Formula  Space group  Case  Functional  Remark  Result  experiment
InAl₅As₆  Pmm2  -  r2SCAN  -  longitudinal wave speed cL in a polycrystal 5.610 km s⁻¹; transverse wave speed cT in a polycrystalline solid 3.203 km s⁻¹; elastic Debye temperature θD 368.9 K  -
PbSi₇C₈  R3m  +0.5% biaxial strain in the (0001) plane  PBEsol  -  cell parameter a 3.167 angstrom; length of lattice vector c 62.29 angstrom; D_calc 4.604 g/cm^3; mean nearest-neighbour (NN) spacing 1.897 angstrom; shortest Pb nearest-neighbour distance 2.115 angstrom; d_max from Pb to its first coordination shell 2.283 angstrom  -
NaAgCl2  P4/mmm  -  PET-MAD-S 1.6 (machine-learned potential)  -  lowest optical phonon frequency at Γ (imaginary shown as negative) 54.73 cm-1  -
alpha-quartz SiO₂  -  -1.5% biaxial strain in the (0001) plane, other dimensions held  Tersoff (force field)  -  total energy per atom referenced to zero strain 3.132 meV atom⁻¹; mean in-plane stress (negative in compression) -2.545 GPa  -
Zn₈S₇Te  P3m1  -1.2% uniaxial strain along [11-20]  MACE-MPA-0 (machine-learned potential)  -  V/N 21.1 A^3/atom  -
tetragonal CaO₂  -  -  LDA  -  calculated bandgap 2.64 eV  -
TiCoNi₂Al₂  Amm2  -0.8% uniaxial strain along [010]  MACE-MPA-0 (machine-learned potential)  -  V/N 12.5 A^3/atom  -
Ca₃WO₆  P2₁/c  +1.6% biaxial strain in the (001) plane  SevenNet-l3i5 (machine-learned potential)  -  total energy per atom referenced to zero strain 4.867 meV atom⁻¹; mean in-plane stress (negative in compression) 3.568 GPa  -
B2 CoGa  Pm3̄m  -  PBE  -  D_calc 8.845 g/cm^3; mean nearest-neighbour (NN) spacing 2.503 angstrom; cell parameter a 2.891 angstrom; ⟨d⟩ from the Ga site to its 8 NNs 2.503 angstrom  a = 2.87 Å (CsCl (B2) type)
InAlPAs  R3m  -  r2SCAN  doubtful: it includes the strain energy of another functional's geometry  enthalpy of formation -0.48 eV atom⁻¹  -
Sn₃STe₂  I4/mmm  -  PET-MAD-S 1.6 (machine-learned potential)  without LO-TO splitting  highest optical phonon frequency at Γ 130 cm-1  -
SiWO₅  I4mm  at 5 GPa  PBEsol  -  volume strain εV -3.033 %  -